With r2SCAN+rVV10, we obtain for C₁₀H₁₁ClN₂O₂S in P-1 a ΔH_f of -0.23 eV/atom. Calculations on La₃Al₂VO₉ in C2/m with r2SCAN+U shifted to the HSE06 gap yield a calculated energy difference ΔE (absorption onset minus band gap) of 1.03 eV, a direct optical absorption onset E_onset at 10 μm⁻¹ of 4.25 eV, a direct absorption coefficient at 589 nm of 0.00 per μm and an ideal solar cell efficiency for a 0.5 μm thick absorber with direct absorption only of 0.9 %. Calculations on Li5In4 in P-3m1 with r2SCAN yield an interband contribution to ε_2 at 3 eV of 25 and an interband contribution to ε_2 at 5 eV of 2.9. Calculations on La₂Ti₂O₇ in C2/m with HSE06 yield a calculated energy gap of 5.77 eV. Experimentally, La2Ti2O7 (P21) has an optical gap of 4.0 eV. Calculations on SrBeAsH in P3m1 with HSE06 yield a calculated energy gap of 2.17 eV. Calculations on La₅Zn₂In₅ in C2/m with r2SCAN yield a PDOS(E_F) of lanthanum 5d orbitals per eV per atom of La of 0.63, a PDOS(E_F) of lanthanum 4f orbitals per eV per atom of La of 0.063, a PDOS(E_F) of zinc 3d orbitals per eV per atom of Zn of 0.007, a PDOS(E_F) of indium 5s orbitals per eV per atom of In of 0.030 and a PDOS(E_F) of indium 5p orbitals per eV per atom of In of 0.27. With r2SCAN, we obtain for Ti₈VSb₂ in Immm a magnitude of C_Q(Sb) of 67.8 MHz and a highest nuclear quadrupole resonance frequency of antimony of 18.9 MHz. Calculations on Ba₂Pt₅Cu₅ in Pmmm with r2SCAN yield a DOS(E_F) of 0.29 per eV per atom. Calculations on Mg₂Pd₂Zn₃ in C2/m with r2SCAN yield an avg. Bader charge (Mg) of 1.57 e, an avg. Bader charge (Pd) of -1.40 e and an avg. Bader charge (Zn) of -0.12 e. Calculations on C₂H₁₂FeN₁₀O₆ in P-1 with r2SCAN+rVV10 yield a N 2p orbital occupancy per atom of 3.0, a centre of gravity of the occupied N 2p states with respect to the Fermi energy of -5.43 eV, a H 1s orbital occupancy per atom of 0.4 and a centre of gravity of the occupied H 1s states with respect to the Fermi energy of -8.98 eV. With r2SCAN+rVV10, we obtain for Tl₂PbGe₂S₆ in C2/c a Ge 4s orbital occupancy per atom of 1.2, a VBM-referenced center of mass of the occupied Ge 4s partial DOS of -10.02 eV, a Ge 4p orbital occupancy per atom of 2.2, a S 3p orbital occupancy per atom of 4.6 and a VBM-referenced center of mass of the occupied S 3p partial DOS of -2.31 eV. With r2SCAN, we obtain for KNaCdO₂ in C2/m an electric field gradient V_zz at K of -2.37 ×10²¹ V/m², an EFG asymmetry parameter η at the K site of 0.70, a magnitude of C_Q(K) of 3.45 MHz, a highest nuclear quadrupole resonance frequency of potassium of 1.86 MHz, an electric field gradient V_zz at Na of 1.17 ×10²¹ V/m² and an EFG asymmetry parameter η at the Na site of 0.52.